Q: What does r2SCAN give for tetragonal Rb₂AuF₅ (space group P4/mmm, #123) (on the lattice of Rb2CuF5)?
A: The mean distance to the nearest neighbour is 2.265 Å and the mean distance from the Au site to its 6 nearest neighbours is 2.049 Å.

Q: What does PBEsol give for CaAuSi (space group P-6m2) (on the lattice of SrAuSi)?
A: The resistivity times mean free path, ρλ (in the basal plane) is 12.25 10⁻¹⁶ Ω m² and the resistivity times mean free path, ρλ (along c) is 25.12 10⁻¹⁶ Ω m².

Q: What does PBEsol+DMFT give for rhombohedral Y₂Rh₃Zn (space group R-3m, #166)?
A: The largest lasting moment of a d shell in the paramagnet is 0.045 μB, the largest instantaneous moment of a d shell is 1.174 μB and the mass enhancement of the quasiparticles is 1.089.

Task: estimate the HSE06+D3 result for YPSe4 (space group P-1) (at 0.5 GPa).
Answer: computed band gap 2.11 eV

Task: estimate the mTASK result for tetragonal Sr₄Cu₂N (space group I4/mmm, #139).
Answer: computed band gap 0.00 eV

Q: What does HSE06 give for trigonal AuAlS₂ (space group P3m1, #156) (on the lattice of AgAlS2)?
A: The computed band gap is 2.14 eV.

Q: What does r2SCAN give for orthorhombic Ta₂Pt₃ (space group Fmmm, #69)?
A: The volume is 16.0 Å³/atom.

Q: What does PBEsol give for PtRhB2 (space group I-4m2)?
A: The computed band gap is 0.00 eV.

Task: estimate the HSE06+D3(BJ) result for rhombohedral SrCdAsI (space group R-3m, #166) (+1% biaxial strain in the (0001) plane).
Answer: computed band gap 1.46 eV

Task: estimate the SevenNet-l3i5 (machine-learned potential) result for orthorhombic CaLaCu (space group Cmcm, #63) (remark: without LO-TO splitting).
Answer: highest zone-center phonon 155 cm-1

Task: estimate the HSE06 result for ZrAl3-type Pd3In (space group I4/mmm) (+2% uniaxial strain along [001], other dimensions held).
Answer: computed band gap 0.00 eV

Task: estimate the MACE-MPA-0 (machine-learned potential) result for tetragonal SnCd₄Se₅ (space group I-4, #82).
Answer: lowest optical phonon at the zone centre (negative if imaginary) 32.57 cm⁻¹

Task: estimate the PBEsol result for monoclinic Na₄H₄TeSSe₂ (space group Cm, #8).
Answer: hole mass (harmonic mean over directions) 1.087 m_e

Task: estimate the LDA result for tetragonal AgScPbO₄ (space group I-4, #82) (remark: doubtful: it includes the strain energy of another functional's geometry).
Answer: formation energy -1.53 eV/atom

Task: estimate the HISS result for orthorhombic CoNi₄ (space group Immm, #71) (remark: doubtful: the cell isn't fully relaxed).
Answer: volume 12.2 Å³/atom

Task: estimate the PBEsol+D3(BJ) result for Al4PAs3 (space group P-4m2).
Answer: volume 21.8 Å³/atom

Q: What does SevenNet-l3i5 (machine-learned potential) give for trigonal SrLaAg₂Ge₂ (space group P-3m1, #164)?
A: The volume is 25.3 Å³/atom.

Q: What does SevenNet-0 (machine-learned potential) give for Cu3Au-type HfPt₃ (-0.75% biaxial strain in the (001) plane) (remark: without LO-TO splitting)?
A: The highest zone-center phonon is 123 cm-1.

Q: What does HISS give for ScRhPtAu (space group Pmmm)?
A: The density of states within about 0.2 eV of the Fermi level is 0.494 states/eV per atom, the mean Fermi velocity is 4.998 10⁵ m/s, the shear modulus (Hill average) is 86.23 GPa, the Young's modulus (Hill average) is 224.8 GPa, the Poisson's ratio (Hill average) is 0.303 and the longitudinal speed of sound in a polycrystal is 4.648 km/s.

Task: estimate the optB88-vdW result for Y4AsS3 (space group I4/mmm).
Answer: density of states within about 0.2 eV of the Fermi level 0.414 states/eV per atom

Task: estimate the HSE06 result for hexagonal LaPdSi (space group P6₃/mmc, #194) (remark: doubtful: it includes the strain energy of another functional's geometry).
Answer: formation energy -1.04 eV/atom

Q: What does MS2 give for cubic Rb₂HgTe (space group Fm-3m, #225) (remark: doubtful: it includes the strain energy of another functional's geometry)?
A: The formation energy is -0.73 eV/atom.

Q: What does HSE06 give for tetragonal Ca₄AsBiO (space group I4mm, #107) (on the lattice of Ca4AsSbO)?
A: The computed band gap is 1.72 eV.

Task: estimate the SevenNet-0 (machine-learned potential) result for La2RuCuC (space group P4/mmm).
Answer: shear modulus (Hill average) 13.92 GPa, Young's modulus (Hill average) 39.61 GPa, elastic constant C11 121.2 GPa, elastic constant C12 54.33 GPa, elastic constant C13 46.47 GPa and elastic constant C33 267.6 GPa

Task: estimate the PBEsol result for trigonal Mg₂TiO₄ (magnesium orthotitanate) (space group P-3m1, #164).
Answer: lowest optical phonon at the zone centre (negative if imaginary) 90.00 cm⁻¹, mean electronic relative permittivity 3.513, long-wavelength refractive index (mean over directions) 1.874 and birefringence (extraordinary less ordinary index) 0.068
As measured, Mg2TiO4 (cubic, Fd-3m) has a refractive index of 1.959 (at 589 nm).

Q: What does LAK give for cubic NiPd₂Zn (space group Fm-3m, #225)?
A: The density of states within about 0.2 eV of the Fermi level is 0.863 states/eV per atom, the mean Fermi velocity is 2.294 10⁵ m/s, the spin polarisation near the Fermi level is -80.97 % and the largest spin moment on one atom is 0.958 μB.

Task: estimate the r2SCAN result for hexagonal Zr₂Ag₂AlGa (space group P-6m2, #187).
Answer: density of states within about 0.4 eV of the Fermi level 0.583 states/eV per atom and highest zone-centre vibration of the computed cell 318.1 cm⁻¹

Task: estimate the rVV10 result for triclinic InBrI₂ (space group P-1, #2).
Answer: computed band gap 1.47 eV

Task: estimate the DSH result for Sn4AsI5 (space group C2/m).
Answer: computed band gap 0.67 eV

Q: What does PBEsol give for arsenopyrite-type RuSbS?
A: The elastic Debye temperature is 440.9 K.

Task: estimate the optB88-vdW result for cubic NbAgNi₄ (space group F-43m, #216).
Answer: volume 12.8 Å³/atom

Q: What does r2SCAN give for tetragonal Co₅Al₄Ge (space group P4/mmm, #123) (+0.5% uniaxial strain along [001]) (remark: doubtful: the run may have ended in a false, metastable or unconverged electronic or spin state; without LO-TO splitting)?
A: The highest zone-center phonon is 368 cm-1.